First-principles data

formula & symmetry & system & measured & method & remark & result \\
\hline
hexagonal hafnium diboride & - & - & Poisson's ratio 0.118, Debye temperature 550 K & DFT (PBE) & - & elastic modulus C33 451.8 GPa; elastic modulus C44 262.8 GPa; Poisson's ratio νH in the Hill approximation 0.136; longitudinal sound speed in the polycrystalline material 7.204 km/s; transverse elastic wave velocity in the polycrystal 4.675 km/s; ΘD (elastic) 710.0 K \\
KBiZr2O6 & P4/mmm, No. 123 & - & - & DFT (PBE) & without LO-TO splitting & top zone-centre optical mode 742 cm-1 \\
Cu4WO4 & I4/mmm, No. 139 & - & - & MACE-MPA-0 (machine-learned potential) & without LO-TO splitting & top zone-centre optical mode 543 cm-1 \\
Mo2N (dimolybdenum nitride) & R-3m, No. 166 & -0.75% uniaxial strain along [0001] & - & DFT (LDA) & - & DOS within ~0.2 eV of EF 0.569 states/eV per atom; average band velocity magnitude at EF 4.196 10⁵ m/s \\